Simulation summary

crystal & symmetry & case & theory & remark & result \\
\hline
NbO5V & P2_1/m, monoclinic & - & r2SCAN & - & directionally averaged hole effective mass (harmonic mean) 2.131 m0 \\
AsBi2La8P3Te2 & C2/m, monoclinic & - & r2SCAN & - & average volume per atom 32 Å³ per atom \\
NbS3Se5W3 & Pm, monoclinic & neutral sulfur vacancy defect (site 3 of 3), 24-atom cell, from the pure elements & PET-MAD-S 1.6 (machine-learned potential) & doubtful: it includes the strain energy of another functional's geometry & E_f 3.8 eV \\
FeHfNiZr5 & Fmm2, orthorhombic & - & SOGGA & doubtful: it includes the strain energy of another functional's geometry & mixing enthalpy with respect to I4/mmm Hf6FeNi and I4/mmm Zr6FeNi 9.229 meV/atom \\